| Crystal | Case | Theory | Remark | Result | observed |
|---|---|---|---|---|---|
| Ni3Sn4 on diamond(001) | - | r2SCAN with HSE06 band edges | this method failed its lab check | barrier height ΦBn 4.65 eV; barrier height ΦBp 0.65 eV | - |
| spinel Mg2GeO4 (110) covered by tetragonal NbP (101) | - | r2SCAN+rVV10 with HSE06 band edges | this method failed a lab check: a barrier's change between two metals on one substrate | barrier height ΦBn 1.36 eV; barrier height ΦBp 3.89 eV | - |
| P42/mnm MoO2(100) on P63/m AcBr3(10-10) | - | r2SCAN+rVV10 with HSE06 band edges | this method failed a lab check: a barrier's change between two metals on one substrate | barrier height ΦBn 3.22 eV; barrier height ΦBp 1.71 eV | - |
| Ga2AsSb (110) contacted by Pd3B | - | r2SCAN with HSE06 band edges | this method failed its lab check | barrier height ΦBn 0.24 eV; barrier height ΦBp 0.17 eV | - |
| Cu (111)–thortveitite-type Y2Si2O7 (110) interface | - | r2SCAN+rVV10 with HSE06 band edges | - | barrier height ΦBn 2.54 eV | - |
| 3C-SiC (001) contacted by CoIn3 | - | r2SCAN with HSE06 band edges | this method failed its lab check | barrier height ΦBn 0.57 eV; barrier height ΦBp 1.65 eV | - |
| trigonal Pr2O2S (0001) covered by cubic MgAu (111) | - | r2SCAN+rVV10 with HSE06 band edges | this method failed a lab check: a barrier's change between two metals on one substrate; 4f levels left out | barrier height ΦBn 1.04 eV; barrier height ΦBp 2.84 eV | - |
| AlN (10-10) contacted by LaPd3 | - | r2SCAN with HSE06 band edges | this method failed its lab check | barrier height ΦBn 2.48 eV; barrier height ΦBp 3.13 eV | - |
| Re(0001) on SiO2(110) (rutile structure) | - | r2SCAN+rVV10 with HSE06 band edges | - | barrier height ΦBn 3.50 eV | - |
| Ir (001)–BN (110) (zinc blende type) interface | - | r2SCAN+rVV10 with HSE06 band edges | - | barrier height ΦBn 3.38 eV | - |
| LaIr5 on AlGaN2(10-10) | - | r2SCAN with HSE06 band edges | this method failed its lab check | barrier height ΦBn 2.19 eV; barrier height ΦBp 2.00 eV | - |
| diamond (110) contacted by ScPt | - | r2SCAN with HSE06 band edges | this method failed its lab check | barrier height ΦBn 4.35 eV; barrier height ΦBp 0.94 eV | - |
| InAlP2 (110) contacted by Ag | - | r2SCAN with HSE06 band edges | this method failed a lab check: a barrier's change between two contacts on one III–V crystal; this method failed a lab check: a barrier's change between two nitrides or other such compounds on Si or Ge | barrier height ΦBn 1.41 eV; barrier height ΦBp 0.83 eV | - |
| GaN (0001) contacted by YGe | - | r2SCAN with HSE06 band edges | this method failed its lab check | barrier height ΦBn 0.99 eV; barrier height ΦBp 2.16 eV | - |
| Ta3B4 on AlGaN2(10-10) | - | r2SCAN with HSE06 band edges | this method failed its lab check | barrier height ΦBn 1.71 eV; barrier height ΦBp 2.47 eV | - |
| GaAs (110) contacted by Ni | - | r2SCAN with HSE06 band edges | this method failed a lab check: a barrier's change between two contacts on one III–V crystal; this method failed a lab check: a barrier's change between two nitrides or other such compounds on Si or Ge | barrier height ΦBn 0.56 eV; barrier height ΦBp 0.66 eV | Ni on GaAs: Schottky barrier for electrons 0.8 eV (1e+16 carriers per cm³, n-type, electrodeposited contact on anodically etched surface, I-V), Schottky barrier for holes 0.62 eV (single crystal, (100) face, p-type, I-V) |
| AlGaN2 (0001) contacted by MoIr3 | - | r2SCAN with HSE06 band edges | this method failed its lab check | barrier height ΦBn 2.31 eV; barrier height ΦBp 1.87 eV | - |
| 6H SiC (10-10) covered by hexagonal Ti (0001) | - | r2SCAN+rVV10 with HSE06 band edges | this method failed a lab check: a barrier's change between two metals on one substrate | barrier height ΦBn 0.98 eV; barrier height ΦBp 1.94 eV | - |
| 6H-SiC (0001) contacted by PdCoO2 | - | r2SCAN with HSE06 band edges | this method failed its lab check | barrier height ΦBn 1.73 eV; barrier height ΦBp 1.18 eV | - |
| orthorhombic YAlO3 (100) covered by fcc Cu (100) | - | r2SCAN+rVV10 with HSE06 band edges | this method failed a lab check: a barrier's change between two metals on one substrate | barrier height ΦBn 2.99 eV; barrier height ΦBp 4.37 eV | - |
| orthorhombic Ag2O3 (010) covered by tetragonal Hf3Si2 (100) | - | r2SCAN+rVV10 with HSE06 band edges | this method failed a lab check: a barrier's change between two metals on one substrate | barrier height ΦBn 0.20 eV; barrier height ΦBp 1.50 eV | - |
| amorphous Mg0.8Ba0.2O1 on Ge | - | r2SCAN with hybrid band edges | a learned potential made the glass; this method failed its lab check | electron barrier height 2.576 eV; hole barrier height 2.198 eV | - |
| F as an interstitial at the interface of TiC(111) on 4H-SiC(0001) | 3.05×10¹⁴ per cm² | HSE06 hybrid DFT | the cell has a built-in field; a lone dopant may differ; an idealized interface; the same calculation in r2SCAN failed its lab check on Si and Ge | electron barrier height 0.86 eV; p-type SBH 2.28 eV | - |
| a-Sc2O3/1L-MoTe2 | - | r2SCAN with hybrid band edges | a learned potential made the glass; this method failed its lab check | electron barrier height 2.34 eV; hole barrier height 2.064 eV | - |